Computed values

1. Nb4Pd3Pt9 (Cm): optB88-vdW (remark: doubtful: it includes the strain energy of another functional's geometry) mixing energy relative to NbPt3 and NbPd3 in the Pmmn structure -16.79 meV atom⁻¹